Simulation summary

Within DFT-PBEsol, the neutral Zr self-interstitial in Ba₂ZrTiO₆ [Fm3̄m] (30-atom simulation cell) is found to have a maximum displacement of a host atom from its unrelaxed position of 0.989 Å. A neutral interstitial N atom in KCu₄Se₃ [P4/mmm] (32-atom simulation cell) was studied in DFT-r2SCAN, where its maximum displacement of a host atom from its unrelaxed position equals 0.844 Å. A neutral interstitial O atom in ScInN₂ [P3m1] (36-atom simulation cell) was studied in DFT-r2SCAN, where its maximum displacement of a host atom from its unrelaxed position equals 0.674 Å. Within DFT-PBE, the neutral N self-interstitial in alpha-trigermanium tetranitride (28-atom simulation cell) is found to have a maximum displacement of a host atom from its unrelaxed position of 0.556 Å. Within DFT-PBEsol, a neutral H interstitial in AlVC2 [P63mc] (32-atom cell) is found to have a maximum displacement of a host atom from its unrelaxed position of 0.175 Å. A neutral interstitial C atom in Al₃In [I4/mmm] (36-atom simulation cell) was studied in DFT-PBEsol, where its maximum displacement of a host atom from its unrelaxed position equals 0.389 Å. Within DFT-PBE, a neutral interstitial H atom in YCoGa₅ [P4/mmm] (28-atom simulation cell) is found to have a maximum displacement of a host atom from its unrelaxed position of 0.139 Å. The neutral Ti self-interstitial in Zr₃TiO₈ [I4̄2m] (24-atom simulation cell) was studied in DFT-PBEsol, where its maximum displacement of a host atom from its unrelaxed position equals 0.240 Å. The neutral Ga self-interstitial in Ga₂TeSe [P3m1] (48-atom simulation cell) was studied in PBE+D3(BJ), where its maximum displacement of a host atom from its unrelaxed position equals 0.229 Å. Within rev-vdW-DF2, a neutral Mo interstitial in Mo2S2SeTe [P3m1] (24-atom cell) (remark: doubtful: the cells may differ in a second way, such as a distortion that only some of them made, so their differences needn't come from the stated change) is found to have a maximum displacement of a host atom from its unrelaxed position of 1.055 Å. Within r2SCAN+D3(BJ), the neutral Ge self-interstitial in SnGeS₄ [P3m1] (24-atom simulation cell) is found to have a maximum displacement of a host atom from its unrelaxed position of 0.361 Å. A neutral interstitial Li atom in Ga₃PO₇ [R3m] (33-atom simulation cell) was studied in DFT (LDA), where its maximum displacement of a host atom from its unrelaxed position equals 0.159 Å.